the oxygen vacancy with an added sulfur atom near the interface of orthorhombic Hf$_{0.5}$Zr$_{0.5}$O$_{2}$(100) deposited on amorphous SiO$_{2}$ (0.7 Å into the orthorhombic Hf0.5Zr0.5O2 from interface 1) was studied in hybrid DFT (HSE06) (remark: one site in one model; a lower state of another sort isn't counted; not checked against measurements), where its passivation reaction energy (negative if exothermic) exchanging atoms with orthorhombic S8 (Fermi level at mid-gap of orthorhombic Hf0.5Zr0.5O2) equals 1.54 eV and its passivation reaction energy (negative if exothermic) from H2S, releasing H2 (Fermi level at mid-gap of orthorhombic Hf0.5Zr0.5O2) equals 1.96 eV.

V_O with added S near the a-HfO$_{2}$/a-In$_{2}$O$_{3}$ interface (0.0 Å into the amorphous HfO2 from interface 1) was studied in hybrid DFT (HSE06) (remark: one site in one model; a lower state of another sort isn't counted; a lower structure may be missing; the defect moves or rebonds away from this site; includes a wider rearrangement of the stack; an unsure charge correction; its depth differs with its charge; not checked against measurements), where its reaction energy of passivation against elemental orthorhombic S$_{8}$ (negative if exothermic), E$_{F}$ at gap center of a-In$_{2}$O$_{3}$ equals -2.44 eV and its ΔE$_{rxn}$ for passivation from H$_{2}$S releasing H$_{2}$ (exothermic negative), at mid-gap E$_{F}$ of amorphous In$_{2}$O$_{3}$ equals -2.02 eV.